Simulation summary

DFT-PBEsol run on MgCr2O4 (Fd-3m) (remark: not the ground state) finished: density ρ = 4.420 g/cm^3, nearest-neighbor distance averaged over all atoms = 1.979 Å, lattice constant a = 8.330 Å, mean Mg-site bond distance (CN = 4) = 1.976 Å [observed: density 4.42 g/cm³ (spinel, X-ray density), a = 8.333 Å (picrochromite, spinel, 299 K, X-ray diffraction)]
DFT-PBEsol run on GaAl5N6 (No. 146) finished: density ρ = 3.764 g/cm^3, nearest-neighbor distance averaged over all atoms = 1.895 Å, lattice constant a = 5.410 Å, unit-cell edge length c = 15.07 Å, mean Ga-site bond distance (CN = 4) = 1.945 Å